{"formula": "RbLiTaNbO6", "sg": "R3m", "xc": "PBEsol", "calculated bandgap [eV]": 2.59}
{"formula": "Sc3C2F", "sg": "P-3m1", "xc": "WC", "remark": "doubtful", "directionally averaged hole effective mass (harmonic mean) [mₑ]": 0.846}